First-principles data

[r2SCAN] TiAl in P4/mmm, free-standing 1.71 nm diameter [110] nanowire, indices of the four-atom cell, 40 atoms per repeat, as Al20Ti20 (remark: magnetic here, unlike the bulk, perhaps spuriously): largest local magnetic moment on any atom = 1.21 μB, algebraically smallest magnetic moment on any atom (largest moment defined as positive) = -0.28 μB, summed site magnetic moments Σm_i per 40-atom cell = 12.06 μB